| Crystal | Space group | System | Method | Result |
|---|---|---|---|---|
| Y₃SiN | Cmcm | - | r2SCAN | density of states within about 0.2 eV of the Fermi level 0.814 states/eV per atom |
| A15 V₃Al | - | +1% biaxial strain in the (001) plane | MS2 | density of states within about 0.2 eV of the Fermi level 1.624 states/eV per atom |
| AuAg | P2₁/m | - | optPBE-vdW | density of states within about 0.2 eV of the Fermi level 0.259 states/eV per atom |
| Hf₆RhSn₂ | P6̄2m | - | r²SCAN+rVV10 | density of states within about 0.2 eV of the Fermi level 0.676 states/eV per atom |
| NiAs-type VS | P63/mmc | at 2.5 GPa | HSE06 | density of states within about 0.2 eV of the Fermi level 0.556 states/eV per atom; mean Fermi velocity 5.575 10⁵ m/s |
| Zr₂InN | P6₃/mmc | -1.6% biaxial strain in the (0001) plane | PBEsol | density of states within about 0.2 eV of the Fermi level 0.381 states/eV per atom; energy relative to the unstrained cell 6.975 meV/atom; mean in-plane stress, positive in tension -4.379 GPa |
| Nb₂IrAl₅ | C2/m | - | optB88-vdW | density of states within about 0.2 eV of the Fermi level 0.565 states/eV per atom |
| TiWNiAl₅ | P2 | +3% uniaxial strain along [010], other dimensions held | BEEF-vdW | density of states within about 0.2 eV of the Fermi level 0.652 states/eV per atom; energy relative to the unstrained cell 11.45 meV/atom; uniaxial stress, positive in tension 7.930 GPa |
| NbAg₃ | P4/nmm | - | vdW-DF-cx | density of states within about 0.2 eV of the Fermi level 0.455 states/eV per atom |
| HfZrSn₂As₂ | P4mm | - | HSE06 | density of states within about 0.2 eV of the Fermi level 0.358 states/eV per atom |
| Ti₄V₅ | I4/mmm | - | PBEsol | density of states within about 0.2 eV of the Fermi level 1.859 states/eV per atom |
| Ta₂AuAl | I4/mmm | - | HSE12 | density of states within about 0.2 eV of the Fermi level 0.303 states/eV per atom; mean Fermi velocity 7.817 10⁵ m/s |